DFT results

crystal & case & method & result \\
\hline
gaseous SiCl3(OH) & name: trichloro(hydroxy)silane & ωB97M-V//ωB97X-D3(BJ) & E(cation//cation) − E(cation//neutral) -0.59 eV \\
gaseous HfOBr2 & name: dibromooxohafnium & ωB97M-V//ωB97X-D3(BJ) & E(cation//cation) − E(cation//neutral) -0.66 eV; energy of the optimised anion relative to the vertically formed anion -0.07 eV \\